Simulation summary

Compound	Space group	System	Functional	Result
cesium thallium antimonide (Cs2TlSb)	Imm2	(100) surface, 6.9 Å thin film	r2SCAN	average distance from each atom to its closest neighbor 3.354 Å; slab thickness between the outermost nuclei 6.917 Å; minimum atomic pair distance r_min 2.704 Å
Hf2N2O	P2_1/m	(010) surface, 5.1 Å thin film	HSE06	average distance from each atom to its closest neighbor 2.037 Å; slab thickness between the outermost nuclei 4.046 Å; minimum atomic pair distance r_min 1.895 Å
thallium bromide (TlBr)	P6_3/mmc	(11-20) surface, 11.2 Å thin film	HSE06	average distance from each atom to its closest neighbor 3.251 Å; slab thickness between the outermost nuclei 9.151 Å; minimum atomic pair distance r_min 3.131 Å
Ba4IrCuZn2	P-6m2	(11-20) surface, 6.6 Å film	r2SCAN	average distance from each atom to its closest neighbor 2.824 Å; slab thickness between the outermost nuclei 4.709 Å; minimum atomic pair distance r_min 2.416 Å
nickel iodide (NiI3)	R-3	freestanding sheet, 1L	r²SCAN+D3(BJ)	average distance from each atom to its closest neighbor 2.660 Å; vertical height h between the lowest and highest atoms 3.123 Å; lattice constant a 6.665 Å
Sc2RuNi intermetallic	P4/mmm	(110) surface, 11.2 Å thin film	r2SCAN	average distance from each atom to its closest neighbor 2.672 Å; slab thickness between the outermost nuclei 9.044 Å; minimum atomic pair distance r_min 2.575 Å
Pt3Ag2	R-3m	(10-11) surface, 9.6 Å film	r2SCAN	average distance from each atom to its closest neighbor 2.715 Å; slab thickness between the outermost nuclei 8.998 Å; minimum atomic pair distance r_min 2.648 Å
Sn6AsTe3S2	C2/m	(010) surface, 6.4 Å thin film	r2SCAN	average distance from each atom to its closest neighbor 2.860 Å; slab thickness between the outermost nuclei 4.325 Å; minimum atomic pair distance r_min 2.686 Å
strontium palladium silicide (SrPdSi3)	I4mm	(100) surface, 6.4 Å thin film	r2SCAN	average distance from each atom to its closest neighbor 2.588 Å; slab thickness between the outermost nuclei 4.482 Å; minimum atomic pair distance r_min 2.369 Å
TaPt intermetallic	Pmma	(001) surface, 14.9 Å thin film	r2SCAN	average distance from each atom to its closest neighbor 2.759 Å; slab thickness between the outermost nuclei 12.92 Å; minimum atomic pair distance r_min 2.721 Å
Ti2Mo3	R-3m	(11-20) surface, 6.6 Å film	r2SCAN	average distance from each atom to its closest neighbor 2.611 Å; slab thickness between the outermost nuclei 4.346 Å; minimum atomic pair distance r_min 2.569 Å
face-centered cubic Zr	-	(110) surface, 7.9 Å thin film	r2SCAN	average distance from each atom to its closest neighbor 3.101 Å; slab thickness between the outermost nuclei 6.165 Å; minimum atomic pair distance r_min 3.083 Å